DFT results

HfGeSnSiO8 in I-4m2 / DFT-r2SCAN / conduction-band effective mass 0.29 m_e
BiSbMnFeO6 in R3 / DFT (LDA) / largest local magnetic moment (spin contribution) 3.632 μ_B